crystal & symmetry & system & functional & remark & result \\
\hline
Ag2 In1 S2 Se1 & Cc & (001)-plane biaxial strain: +1% & DFT-r2SCAN & - & strain energy E$_s$ 1.075 meV atom⁻¹; avg. in-plane stress (+ = tension) 0.784 GPa \\
La9Co2NiBi3 & P-3m1 & +2.4% uniaxial strain along [1-100] & PET-MAD-S 1.6 (machine-learned potential) & - & strain energy E$_s$ 2.203 meV atom⁻¹; axial stress under uniaxial loading (tensile positive) 0.950 GPa \\
Ruddlesden-Popper Ba$_4$Zr$_3$S$_{10}$ & I4/mmm & -3% strain applied along the [110] axis & CHGNet 0.3.0 (machine-learned potential) & - & strain energy E$_s$ 3.263 meV atom⁻¹; axial stress under uniaxial loading (tensile positive) -1.181 GPa \\
Rh2CoPtAl4 & R-3m & +2% biaxial strain in the (0001) plane, other dimensions held & DFT-HSE06 & doubtful & strain energy E$_s$ 14.36 meV atom⁻¹; avg. in-plane stress (+ = tension) 8.287 GPa \\
Au1 In1 S2 & P4$_2$/m & (001)-plane biaxial strain: -0.5% & CHGNet 0.3.0 (machine-learned potential) & - & strain energy E$_s$ 0.051 meV atom⁻¹; avg. in-plane stress (+ = tension) -0.050 GPa \\
FeSi-type RuSi & P213 & +0.75% biaxial strain in the (111) plane & DFT-PBEsol & - & strain energy E$_s$ 2.102 meV atom⁻¹; avg. in-plane stress (+ = tension) 3.444 GPa \\
KCO2H & Cmcm & +2% biaxial strain in the (100) plane, other dimensions held & optPBE-vdW & - & strain energy E$_s$ 0.896 meV atom⁻¹; avg. in-plane stress (+ = tension) 0.845 GPa \\
HfZrZn2Ga4 & I4/mmm & +0.5% biaxial strain in the (110) plane & PET-OMat-S (machine-learned potential) & - & strain energy E$_s$ 0.511 meV atom⁻¹; avg. in-plane stress (+ = tension) 0.973 GPa \\
γ-TaNO & - & under +2.25% shear between [100] and [010] & DFT-PBEsol & - & strain energy E$_s$ 1.227 meV atom⁻¹; σ$_{shear}$ 1.299 GPa \\
4H-ZnS & P63mc & +3.6% shear strain between [0001] and [1-100] & MACE-MPA-0 (machine-learned potential) & - & strain energy E$_s$ 2.149 meV atom⁻¹; σ$_{shear}$ 0.947 GPa \\
A15 Ta$_3$Au & - & +2.4% strain applied along the [110] axis & EAM (force field) & - & strain energy E$_s$ 3.923 meV atom⁻¹; axial stress under uniaxial loading (tensile positive) 2.830 GPa \\
Ba6SiGeO2 & I-42m & -1.5% uniaxial strain along [110] & DFT-PBEsol & - & strain energy E$_s$ 1.326 meV atom⁻¹; axial stress under uniaxial loading (tensile positive) -0.893 GPa \\